Simulation summary

With r2SCAN, we obtain for the (11-20) surface plane of cadmium carbodiimide (CdCN2) [R-3m] (CdCN2-terminated, with CdCN2 beneath, from the bulk band edges) an IP of 5.1 eV. Calculations on the (101) surface of MnFeAl2 [I4/mmm] (ending in half a plane of Mn over Al) with r2SCAN yield a Mn magnetic moment (topmost sites, within atomic spheres) of 3.94 μ_B and a Fe magnetic moment (topmost sites, within atomic spheres) of 2.52 μ_B. Calculations on Ba on Tl's site in Rb3Tl2I5 [C2/m] with DD-RSH-CAM yield a transition level ε(+/0) measured from the VBM of 4.68 eV and a transition level ε(+/0) measured down from the CBM of 0.13 eV. Calculations on the (10-11) surface of BaPdAs [P-6m2] (ending in Pd over Ba) with r2SCAN+rVV10 yield a WF of 3.4 eV. With r2SCAN, we obtain for the (01-11) surface of La6Ti3S14 [P3] (ending in La over 2 S) a WF of 3.9 eV. Calculations on an As monovacancy in CuPt-ordered Ga2AsP [R3m] with r2SCAN with HSE06 band edges (remark: further charges may be stable) yield a no. of unpaired electrons for defect charge +1 of 0.00, a no. of unpaired electrons for defect charge 0 of 1, a no. of unpaired electrons for defect charge -1 of 0.00, a no. of unpaired electrons for defect charge -2 of 1 and a no. of unpaired electrons for defect charge -3 of 0.00. With r2SCAN, we obtain for the (100) surface plane of zinc titanium nitride (ZnTiN2) [Pna2_1] (ZnTiN2-terminated, with ZnTiN2 beneath, from the bulk band edges) an IP of 4.8 eV. Calculations on the (001) surface plane of copper(II) oxysulfate (Cu2O(SO4)) [C2/m] (O-terminated, with S beneath) with r2SCAN yield a Cu magnetic moment (topmost sites, within atomic spheres) of 0.61 μ_B. Calculations on the (10-10) La3NiAlS7 surface [P6_3] (terminated by a half-occupied layer of Ni, with S beneath, from the bulk band edges) with HSE06 yield an IP of 6.1 eV. With HSE06, we obtain for Cl on Te's site next to interstitial H in zinc-blende CdTe [F-43m] a complex binding energy ((Cl_Te-H_i)^•• formed from Cl_Te^• + H_i^•, energy cost of separating the pair) of -0.30 eV and a complex binding energy ((Cl_Te-H_i)^× formed from Cl_Te^• + H_i′, energy cost of separating the pair) of 1.16 eV. With r2SCAN with HSE06 band edges, we obtain for Al at the Mg position in SrMg3TiN4 [I4_1/a] (site 16f at 0.02 0.41 0.06) a zero-phonon transition energy for hole capture by the q = 0 defect of 3.18 eV, a relaxation energy for hole capture in charge state 0 of 0.61 eV, a mean phonon energy of the q → q + 1 hole-capture transition with q = 0 of 60 meV, a lower-bound estimate of the Huang–Rhys parameter S for hole trapping in charge state 0 of 10.1, a classical barrier for nonradiative hole capture in charge state 0 of 2.73 eV and a luminescence peak if a centre of charge 0 captures a hole radiatively of 2.58 eV. With r2SCAN+rVV10 with HSE06 band edges, we obtain for Al on Zn's site in Zn3In2Se6 [R3] a transition level ε(+/0) measured from the VBM of 1.86 eV and a transition level ε(+/0) measured down from the CBM of 0.02 eV.